First-principles data

Calculations on Al(N(CH3)2)(EtCp) adsorbed on Al/Ir-terminated IrAl(110) with rev-vdW-DF2 yield a shortest adsorbate-to-substrate Al–Ir bond distance of 2.50 angstrom, a shortest bond between an Al atom of the adsorbate and an Al atom of the surface of 2.56 angstrom, a shortest adsorbate-to-substrate C–Ir bond distance of 2.22 angstrom, a shortest adsorbate-to-substrate C–Al bond distance of 2.30 angstrom, a longest C-C bond length in the adsorbate of 1.53 angstrom and an Al–C bond length in the adsorbate of 2.17 angstrom.